First-principles data

With transition-state theory on HSE06-D3(BJ)//r²SCAN+rVV10 (no better than guessing on published processes), we obtain for the initial uptake of HfCl4 after the inhibitor (dimethylamino)trimethylsilane (100 Pa; a full layer wherever it stays) on Cu2O(100) (native Cu oxide model, 5.6 bridging OH/nm²) vs. a-SiO2 (4.1 OH/nm²) (precursor pressure of 10 Pa) (remark: r2SCAN+rVV10 missed its lab check on sticking probabilities; first steps on ideal surfaces, not a film's selectivity; one patch of a glass that a learned potential made; the limits are for a further step that takes 1 s or no time; the slab has a lower form; this approach missed its lab check on selectivity; uptake on SiO2 may be too high; uptake on oxidised Cu is rough) a lower end of the estimated range of log10 of the oxidised Cu versus SiO2 uptake-rate ratio at 150 °C of -7.2, a lower end of the estimated range of log10 of the oxidised Cu versus SiO2 uptake-rate ratio at 250 °C of -5.3, an upper estimate of the log10 relative uptake rate, surface-oxidized Cu versus SiO2, at 150 °C of 0.5 and an upper estimate of the log10 relative uptake rate, surface-oxidized Cu versus SiO2, at 250 °C of 0.3.